| crystal | system | method | remark | log10 of the uptake rate on TiN(100) over that on SiO2 (250 °C) | log10 of the uptake rate on TiN(100) over that on SiO2 (400 °C) |
|---|---|---|---|---|---|
| bare TiN(100) vs. a-SiO2, σ(OH) = 4.1 nm⁻² | initial uptake of WF6 after the inhibitor acetylacetone (enol) (100 Pa; a full layer wherever it stays), precursor partial pressure 10 Pa | transition-state theory on optB88-vdW//r²SCAN+rVV10 (no better than guessing on published processes) | r2SCAN+rVV10 missed its lab check on sticking probabilities; first steps on ideal surfaces, not a film's selectivity; one patch of a glass that a learned potential made; the slab has a lower form; this approach missed its lab check on selectivity; uptake on TiN(100) may be too high | -9.8 | -7.7 |